Calculated properties

According to HSE06 hybrid DFT, the Mn_Hf defect in hafnon (HfO₄Si) (charge 0, spin 3/2, about C2v symmetry, nucleus: O with 1 Si at 1.65 Å, 1 Mn at 1.92 Å and 1 Hf at 2.37 Å, 1.92 Å from the atom with the most spin, mean of 2 alike) has a net p spin on the atom (in its PAW sphere) of -0.016 electrons.
At the HSE06 on r2SCAN geometries level, an extra Ru atom in amorphous MgAl2O4 (charge +1, mean over cells) (remark: not checked against measurements; a learned potential made the glass; a lower path may be missing) shows a barrier to migrate 10 Å from its lowest site of 2.21 eV.
At the DD-PBE0 on HSE06 geometries level, the (Zn_Al–Be_Al) defect complex in wurtzite AlN (charge +1, spin 3/2, about Cs symmetry, nucleus: Al with 4 N at 1.87 to 1.92 Å, 3.79 Å from the atom with the most spin, mean of 2 alike) (remark: a lower, rearranged state exists; a state with opposed spins is lower; the ground state is unsure) shows a quadrupole coupling eQVzz/h of ²⁷Al of 4.10 MHz and a net spin on the atom (in its Voronoi cell) of -0.003 electrons.
At the transition-state theory on r2SCAN+rVV10 level, one adsorbed Al atom at a B-type step (triangular microfacet) of Al(111) with an alternating Al–Cu step edge (remark: this method missed its lab check on barriers; the added element's arrangement is assumed; only a scale, as the barrier is under 3 kT) shows a rate per path of hopping on the terrace (400 °C) of 2.1e+11 s⁻¹.
According to ωB97X-D3(BJ), the vapor-phase ligand metathesis of WH₂Cl₃ with BH₃ giving WH₃Cl₂ and BH₂Cl (remark: a structure keeps a stray imaginary mode) has a reaction entropy at 298 K and 1 bar of 4.5 J/(mol K) and a zero-point contribution to the reaction enthalpy of 2.5 kJ/mol.
At the rev-vdW-DF2 level, the band of the C-H stretch of CH bonded to two C and Hf (5 modes per cell) at the reacting site after the step HfCp(NMe2)3 → Hf(C5H5)(NMe2)2* + NMe2* on clean silicon (100) surface with p(2×2) dimer buckling (1.2 nm² cell) (remark: the product may have lower forms) shows a harmonic wavenumber (intensity-weighted mean) of 3074 cm-1.
According to r2SCAN ΔSCF, an O atom (bonded to 3 Hf at 2.10 to 2.45 Å and 1 La at 2.29 Å; bonded to the added La; 3.2 Å into the monoclinic HfO2(010) from the electrode's outer plane) at La on Ti's site (1.0 Å outside the electrode's outer plane) in a stack of monoclinic HfO2(010) between TiN(001) electrodes (remark: atoms' shifts narrowly missed their lab check; one small model of the interface; the stack has a lower, rebuilt form; includes a wider rearrangement of the stack) has a core-level O 1s binding-energy shift (relative to the same atom without the defect) of 0.48 eV.
According to HSE06 hybrid DFT, the (O_C–Mg_C) defect complex in diamond (C) (charge +2, spin 1, about C3v symmetry, nucleus: O with 3 C at 1.58 Å and 1 Mg at 1.77 Å, part of the defect, 3.03 Å from the atom with the most spin) has an isotropic ¹⁷O hyperfine coupling a of 10.1 MHz, an axial ¹⁷O hyperfine coupling b (A∥ = a + 2b) of 0.12 MHz, a quadrupole coupling eQVzz/h of ¹⁷O of 11.9 MHz, a field-gradient asymmetry η of 0.00, a net spin on the atom (in its Voronoi cell) of 0.002 electrons and a net s spin on the atom (in its PAW sphere) of -0.002 electrons.
At the HSE06 on r2SCAN+rVV10 geometries level, wurtzite AlN alloyed with Ca and Hf at 16.7% and 16.7% of the cation sites, respectively ((0001) film at +2% biaxial strain, one quasi-random Al32Ca8Hf8N48 cell, uniform polarization reversal through the layered hexagonal structure) shows a calculated band gap (at the transition state) of 1.9 eV.
According to B3LYP-D4/C-PCM, the first transition state for aqueous cleavage of the Hf-O bond in HfF₃-OHf(OH)₃, a cluster model of HfO₂, by H₂O₂ with its O-O bond intact (3 further explicit waters, etchant at 1 mol/L, a path on which the metal first binds the new group; at this point: Hf-O forms) has a Hf-O distance (bond to the leaving group) of 2.148 Å, a magnitude of the imaginary frequency of 73 cm-1, a Hf-O distance (forming bond) of 3.538 Å and an angle between the forming bond and the bond to the leaving group of 77 degrees.
According to HSE06 hybrid DFT, the Br_P defect in zincblende AlP (with the pure elements as reservoirs) (remark: not checked against measurements) has a formation energy with Fermi level in mid gap of 1.13 eV, a most stable charge with Fermi level in mid gap of 2 e, a formation energy with Fermi level at valence band top (charge +2) of -1.16 eV, a formation energy with Fermi level at valence band top (charge +1) of 0.67 eV and a formation energy with Fermi level at valence band top (charge 0) of 2.85 eV.
At the ωB97M-V//ωB97X-D3(BJ) level, the gas-phase dissociation RuH(iPr-amd)(CO)2⁺ → RuH(iPr-amd)(CO) + CO⁺ (iPr-amd: N,N'-diisopropylacetamidinato) (remark: not checked against measurements) shows a dissociation energy at 0 K of 9.27 eV.
At the r2SCAN meta-GGA level, an additional Ar atom in a-TiSi (in one cell, at the highest saddle of the easiest endless path, with nearby atoms Ti 2.31, Ti 2.33, Ti 2.38, Ti 2.52, Ti 2.92 Å away) (remark: a learned potential made the glass; no mode is imaginary here, as the unstable one also moves the host) shows a vibrational frequency of Ar in the fixed host (lowest of three modes) of 141 cm⁻¹, a vibrational frequency of Ar in the fixed host (middle of three modes) of 294 cm⁻¹ and a vibrational frequency of Ar in the fixed host (highest of three modes) of 322 cm⁻¹.
At the DD-r2SCAN level, the P_O defect in wurtzite OZn (P6₃mc) (net spin 1 μB at charge 0 and 0 μB at charge -1) (remark: such values missed their lab check) shows a relaxation energy (charge 0, from the geometry of charge -1) of 0.65 eV, a Huang Rhys factor (charge 0, from the geometry of charge -1) of 21, an effective phonon energy (charge 0, along the 0/-1 configuration coordinate) of 24 meV, a relaxation energy (charge -1, from the geometry of charge 0) of 0.67 eV, a Huang Rhys factor (charge -1, from the geometry of charge 0) of 22 and an effective phonon energy (charge -1, along the 0/-1 configuration coordinate) of 25 meV.
According to HSE06 hybrid DFT, the (Nᵢ–S_C) defect complex in 4H-CSi (P6₃mc) (4H polytype, charge 0, spin 1/2, on the hexagonal site of C, about C1 symmetry, nucleus: C with 4 Si at 1.84 to 1.90 Å, 1.88 Å from the atom with the most spin) (remark: this charge is never the stable one) has an isotropic ¹³C hyperfine coupling a of 62.0 MHz, an axial ¹³C hyperfine coupling b (A∥ = a + 2b) of 2.93 MHz, a net spin on the atom (in its Voronoi cell) of 0.042 electrons, a net s spin on the atom (in its PAW sphere) of 0.009 electrons and a net p spin on the atom (in its PAW sphere) of 0.014 electrons.
According to RPBE at r2SCAN's lattice, the (Sr_Zr–Si_Zr) defect complex in baddeleyite (O₂Zr) (charge -2, C1 symmetry, local vibrational mode: the highest of 3, mainly a stretch of O-Si) (remark: its lab check passed, but had no case like this; the structure may be metastable in r2SCAN) has a harmonic wavenumber of 965 cm-1.
At the r2SCAN+rVV10 on rescaled r2SCAN geometries level, the bound I–vacancy pair, with the vacancy on the Ti site, in AlN₂Ti (I4₁/amd) (I next to 6 N and 3 Ti, one Al atom moved from its own site to a site of Ti) (remark: not checked against measurements; the small cell strains the interstitial, raising its energy; the lone vacancy reconstructs, with one Al atom moved from its own site to a site of Ti) shows a binding energy of interstitial I to the vacancy (positive if they attract, without zero-point energy) of 4.32 eV and a binding energy of interstitial I to the vacancy (positive if they attract, with zero-point energy from r2SCAN) of 4.33 eV.
According to G0W0@ωB97X-D3(BJ)//ωB97X-D3(BJ), gaseous VPhCl3 (name: trichloro(phenyl)vanadium) (remark: not checked against measurements) has a binding energy of occupied level 7 (counted from the highest, with levels of like energy grouped) of 12.4 eV, a binding energy of occupied level 8 (counted from the highest, with levels of like energy grouped) of 12.6 eV, a binding energy of occupied level 9 (counted from the highest, with levels of like energy grouped) of 12.7 eV, a binding energy of occupied level 10 (counted from the highest, with levels of like energy grouped) of 12.9 eV, a binding energy of occupied level 11 (counted from the highest, with levels of like energy grouped) of 13.0 eV and a binding energy of occupied level 12 (counted from the highest, with levels of like energy grouped) of 13.2 eV.
At the RPBE//rev-vdW-DF2 level, the reaction Al(CH3)* → Al* + CH3* on Al/Co-terminated CoAl(110) precovered with 7.7 Al(CH3) per nm² (0.91 nm² cell) (remark: may include the slab's own magnetism; no saddle, and the path may rise further; the top lies below the separated reactants or products) shows an energy of the proposed path's top above the adsorbed reactant of 1.99 eV and an energy of the proposed path's top above the separately adsorbed products of -0.08 eV.
According to PBE0-D3(BJ) on r2SCAN+rVV10 geometries, the reaction Ge-Se + H2S → Ge-SH + H-Se of one molecule with one Ge-Se bond in amorphous GeSe2 (at one 2.44 Å bond picked for a low transition state, with the attacked Ge bonded to 2 Se, and the leaving Se to 2 Ge at an angle of 94° to the bond) (remark: barely checked against measurements; a learned potential made the glass; probably about 0.2 eV too low, to judge by coupled cluster on molecules; the attacked bond doesn't fully break) has a transition-state energy (relative to the free gas and the empty glass) of 0.34 eV and an activation barrier (from the molecule's lowest state beside the bond) of 0.64 eV.
At the HSE06 hybrid DFT level, a Si vacancy near the interface of HfO2/SiO2 on Si(110) (0.6 Å into the Si from interface 4, the lower (110) face of Si against SiO2, at a site bonded to 1 O + 3 Si) (remark: one site in one model; the defect moves or rebonds away from this site) shows a net spin moment (charge state 0) of 0.00 μB and a shortest distance across the vacancy, O-Si (charge state 0) of 1.64 Å.
At the rev-vdW-DF2 level, the band of the Hf-N stretch of N bonded to two C and Hf (mixed with the rock of NH2 bonded to Hf and Si; the lower in wavenumber of 2 such; one mode per cell) at the reacting site after the step N-H* + Hf(NEtMe)4 → N-Hf(NEtMe)3* + HNEtMe on α-cristobalite SiO₂(101) with a surface NH₂ density of 4.9 nm⁻² (1.6 nm² cell) (remark: such values missed their lab check in r2SCAN+rVV10; one of several forms of this termination; the product may have lower forms; less sure, as it couples to atoms that were held) shows a harmonic wavenumber of 511 cm-1.
At the r2SCAN on r2SCAN+rVV10 geometries level, an F atom (bonded to B; one of 3 alike) of intact adsorbed BF3 on (100) surface of Si₀.₅Ge₀.₅ with each dimer capped by OH at silicon and H at germanium, the groups alternating sides along the row (coverage 0.82 per nm²) (remark: one random arrangement of the alloy) shows a Bader charge of F (ground state) of -0.86 e, a Bader charge of F (with the core hole, counting its charge) of -0.03 e, an adsorbate's gain of Bader electrons with the core hole (which overstates the charge transfer) of 0.11 and a range of the initial-state F 1s shifts over the like atoms (highest less lowest) of 0.20 eV.
At the r2SCAN meta-GGA level, the 11 non-hydroxyl O atoms (those within 4 Å of the defect) at interstitial H (charge +1; as a hydroxyl; nearest metals Zn at 2.2 Å, Zn at 2.5 Å, In at 2.6 Å, In at 2.6 Å and In at 2.8 Å) in amorphous ternary oxide containing indium and zinc in a mole ratio of 1 to 2 (remark: not checked against measurements; a learned potential made the glass; without the cell's charged background, about 0.2 eV higher per unit of positive charge) shows a mean initial-state O 1s binding-energy shift (relative to the same atoms without the defect) of 0.14 eV.
According to transition-state theory on PBEsol, a single Ag adatom at a B step (with a triangular microfacet) of Zr(0001) (remark: the same calculation in r2SCAN+rVV10 missed its lab check on barriers) has a rate per path of descending the step by a hop (25 °C) of 7.3 s⁻¹, a rate per path of descending the step by a hop (100 °C) of 1400 s⁻¹, a rate per path of descending the step by a hop (250 °C) of 530000 s⁻¹ and a rate per path of descending the step by a hop (400 °C) of 1.4e+07 s⁻¹.
At the RPBE//rev-vdW-DF2 level, the reaction MeCpH* → (MeCp)* + H* on Si-terminated ZrSi2(021) (axes c < a < b) (MeCpH: 1-methylcyclopentadiene) shows an activation barrier from the adsorbed reactant of 0.64 eV and an energy of the transition state relative to the gas-phase reactant of 0.57 eV.
At the LAK on r2SCAN geometries level, an In atom (bonded to 5 O and 1 H; to 6 O without the defect; 1.89 Å from the defect) at an O vacancy with one H 2.5 Å away (charge -1; as H on metal; the missing O was bonded to 2 In, 1 Ga and 1 Zn; the metals nearest to the vacant site are In at 1.8 Å, In at 1.9 Å, In at 2.7 Å, In at 3.3 Å and Ga at 3.6 Å) in a-In–Ga–Zn–O with cation ratio In:Ga:Zn = 5:1:3 (remark: such values missed their lab check, which had only other elements; a learned potential made the glass; it may ionize in a larger cell; metals trap two of the electrons, and in HSE06 such forms are almost never as stable as charge +1) shows a quadrupole coupling C_Q of ¹¹⁵In of 184 MHz.
At the G0W0@ωB97X-D3(BJ)//ωB97X-D3(BJ) level, gaseous Mo(CO)3(NH3) (name: amminetricarbonylmolybdenum) (remark: not checked against measurements) shows a binding energy of occupied level 1 (counted from the highest, with levels of like energy grouped) of 7.3 eV, a binding energy of occupied level 2 (counted from the highest, with levels of like energy grouped) of 7.6 eV, a binding energy of occupied level 3 (counted from the highest, with levels of like energy grouped) of 13.0 eV, a binding energy of occupied level 4 (counted from the highest, with levels of like energy grouped) of 13.4 eV, a binding energy of occupied level 5 (counted from the highest, with levels of like energy grouped) of 13.7 eV and a binding energy of occupied level 6 (counted from the highest, with levels of like energy grouped) of 14.0 eV.
At the HSE06-D3(BJ) on r2SCAN+rVV10 geometries level, one N atom on suspended monolayer hexagonal BN with a 21.8° tilt boundary composed of pentagon and heptagon rings that has B–B bonds (the relaxed defect's two sides differ, and one is called the upper) (remark: barely checked against measurements) shows a binding energy (at its deepest site, against the free atom, positive if bound) of 4.45 eV, an energy relative to ½ N2 (at its deepest site) of 0.43 eV and an energy relative to an adatom on the pristine sheet (at its deepest site) of -4.25 eV.
At the r2SCAN meta-GGA level, Co substituted for Si at the (131) twin boundary in TiSi₂ (C54 structure) (1.37 solute atoms per nm², with a the shortest axis and c the longest) (remark: not checked against measurements) shows a segregation energy from the same sort of site in bulk TiSi2 (negative if bound) (most stable site) of -1.22 eV.
At the DD-r2SCAN level, the S_O defect in ordered Hf₀.₅Zr₀.₅O₂ (Pc) (on the O site with 2 Hf + 1 Zr neighbours at a mean 2.11 Å, net spin 1 μB at charge +3 and 0 μB at charge +2, in a metastable form at charge +2) (remark: one charge is never the lowest (negative U); the carrier changes its orbital on the way; such barriers missed their lab check, and real ones can be far lower) shows a Marcus capture barrier (electron capture at charge +3) of 2.31 eV.
At the HISS level, V_O with added N near the a-SiO₂/a-InGaZnO₄ interface (6.3 Å into the amorphous InGaZnO4 from interface 2) (remark: one site in one model; not checked against measurements) shows a binding energy (positive if bound) relative to a free N atom (charge 0 before and after) of 3.90 eV.